Computed values

Vanadium at the molybdenum position in tetragonal Cu$_2$MoSe$_4$ (space group #121) (1 in 5) was studied in DFT (r2SCAN) (remark: doubtful: it includes the strain energy of another functional's geometry), where its substitution energy equals -0.42 eV.

Within DFT (r2SCAN), gallium at the zinc position (Ga$_{\mathrm{Zn}}$) (site 1 of 2) in tetragonal ordered Cd$_{0.25}$Zn$_{0.75}$S (space group #115) (1 in 12) is found to have a substitution energy of 1.69 eV.

Within r²SCAN+SOC, mercury at the zinc position (Hg$_{\mathrm{Zn}}$) in orthorhombic CdZnGeO$_4$ (space group #74) (1 in 4) is found to have a substitution energy of 3.20 eV.

Within r²SCAN+SOC, arsenic at the germanium position (As$_{\mathrm{Ge}}$) (site 4 of 8) in trigonal Sn$_3$Ge$_8$Si (space group #156) (1 in 24) (remark: doubtful) is found to have a substitution energy of 0.06 eV.

Antimony at the arsenic position (Sb$_{\mathrm{As}}$) (3-fold site) in hexagonal Ca$_2$AuZn$_2$As$_3$ (space group #194) (1 in 18) was studied in DFT (r2SCAN), where its substitution energy equals 0.67 eV.

Within DFT (r2SCAN), vanadium at the hafnium position in tetragonal ordered Hf$_2$Ge$_{0.5}$Si$_{0.5}$ (space group #124) (1 in 16) is found to have a substitution energy of 1.10 eV.

Within DFT-PBEsol, gold at the zinc position (Au$_{\mathrm{Zn}}$) (site 2 of 2) in orthorhombic CdHgZnS$_3$ (space group #25) (1 in 4) is found to have a substitution energy of 2.40 eV.

Within hybrid DFT (HSE06), niobium at the zirconium position (Nb$_{\mathrm{Zr}}$) in tetragonal ZrIr$_2$ (space group #141) (1 in 8) is found to have a substitution energy of 0.49 eV.

Boron at the gallium position (B$_{\mathrm{Ga}}$) in beta-GaSe (space group #194) (1 in 16) was studied in PET-OMat-S+D3(BJ) (machine-learned potential), where its substitution energy equals 1.67 eV.

Within DFT (r2SCAN), sulfur at the oxygen position (S$_{\mathrm{O}}$) in zircon-type LuVO$_4$ (1 in 24) is found to have a substitution energy of 4.06 eV.

Within DFT (r2SCAN), mercury at the zinc position (Hg$_{\mathrm{Zn}}$) (site 1 of 2) in orthorhombic ordered Mg$_{0.5}$Zn$_{0.5}$O (space group #51) (1 in 8) is found to have a substitution energy of 3.89 eV.

Within DFT (r2SCAN), nitrogen at the oxygen position (N$_{\mathrm{O}}$) (site 1 of 3) in rhombohedral LiBa$_5$Nb$_4$O$_{15}$ (space group #166) (1 in 15) is found to have a substitution energy of 2.88 eV.

Hafnium at the magnesium position (Hf$_{\mathrm{Mg}}$) in chalcopyrite MgSiP$_2$ (1 in 10) was studied in r²SCAN+rVV10 (remark: doubtful: it includes the strain energy of another functional's geometry), where its substitution energy equals 1.81 eV.

Within SevenNet-l3i5 (machine-learned potential), aluminum at the chromium position (Al$_{\mathrm{Cr}}$) in orthorhombic MgCoCrS$_4$ (space group #74) (1 in 4) is found to have a substitution energy of -0.71 eV.

Within hybrid DFT (HSE06), niobium at the gallium position (Nb$_{\mathrm{Ga}}$) in tetragonal AgGaS$_2$ (1 in 8) is found to have a substitution energy of 0.62 eV.

Sb substituting for In in Ni3In (space group P63/mmc) (1 in 6) was studied in OFR2 (remark: doubtful: it includes the strain energy of another functional's geometry), where its substitution energy equals -0.37 eV.